Calculated properties

Task: estimate the DFT (r2SCAN) result for the (11-20) surface of TaCrAlC in P-6m2 (4.5 Å film) (remark: doubtful: the cell's symmetry or starting geometry may have kept it from a lower structure).
Answer: surface energy 2.70 J/m2

Q: What does hybrid DFT (HSE06) give for the (100) surface plane of Fe-Ir compound Fe7Ir in I4/mmm, #139 (film 4.0 angstroms in thickness)?
A: The magnetic moment is 2.81 μB/atom.

Q: What does DFT (r2SCAN) give for the (010) surface of Cs2TiF4Cl2 in C2/m (3.4 Å film) (remark: doubtful: it includes the strain energy of another functional's geometry)?
A: The surface energy is 0.14 J/m2.

Task: estimate the hybrid DFT (HSE06) result for a nanosheet of iron niobium sulfide (FeNb2S6) in C2/m, #12 (2-layer stack) (remark: doubtful: the cells may be in different spin or electronic states, so their differences needn't come from the stated change).
Answer: density of states within about 0.2 eV of the Fermi level 0.081 states/eV per atom and spin polarisation near the Fermi level -5.09 %

Q: What does MGGAC give for a neutral Pd-on-Ag antisite (8-fold site) in PdAgO3 in Cmmm (30-atom cell) (remark: doubtful: the average over energy may be far from the value at the Fermi level itself, and can even change the other way)?
A: The density of states within about 0.4 eV of the Fermi level is 0.398 states/eV per atom.

Task: estimate the hybrid DFT (HSE06) result for Ba2GaSi3 in Fmmm.
Answer: density of states within about 0.4 eV of the Fermi level 0.398 states/eV per atom

Q: What does DFT (PBEsol) give for a neutral Ti antisite on the P site (TiP) in scandium titanium phosphide (ScTiP) in P4/nmm, #129 (48 atoms per supercell, pure elements as reference)?
A: The formation energy is 5.54 eV.

Q: What does HSEsol give for a substitutional Fe impurity at the Zn site (FeZn) in zinc nitride (ZnN6) in C2, #5 (sublattice concentration 1/4) (remark: doubtful)?
A: The calculated widest gap near the Fermi level is 3.405 eV.